formula  symmetry  method  remark  result
Lu1 O2 Sc1  No. 166  DFT (r2SCAN)  -  product of resistivity and electron mean free path along the least favourable axis 287 ×10⁻¹⁶ Ω m²
H6 N2 Ni1 O6 V2  No. 62  r²SCAN+U  -  mh* (∥ a) 15 m_0; effective hole mass along the crystallographic c axis 18 m_0; m*h,b 23 m_0
C13H18BF4NO2  No. 4  r²SCAN+rVV10  -  mean C Bader volume 9.3 Å³; mean H Bader volume 5.9 Å³; mean B Bader volume 1.0 Å³; mean O Bader volume 15.6 Å³; mean N Bader volume 11.7 Å³; mean F Bader volume 15.6 Å³
Cu2 Mn1 Zn1  No. 225  DFT (r2SCAN)  -  average Bader charge of Mn 0.64 e; average Bader charge of Cu -0.36 e; average Bader charge of Zn 0.08 e
Li4Mn3Cr(PO4)4  Pm  r²SCAN+U shifted to the HSE06 gap  -  refractive index in the long-wavelength limit 1.65; high-frequency dielectric constant ε∞ 2.73; index of refraction at 589 nm 1.67; birefringence Δn at long wavelengths 0.006; Δn(589 nm) 0.006; reciprocal dispersive power 67
Se2 Tb2 Te1  No. 71  hybrid DFT (HSE06)  4f levels left out  calculated band gap 2.0 eV
La3 O6 Pd1  No. 148  hybrid DFT (HSE06)  -  calculated band gap 2.7 eV
In2 O7 Zn4  No. 194  DFT (r2SCAN)  -  energy separation ΔE to the next valence band 0.00 eV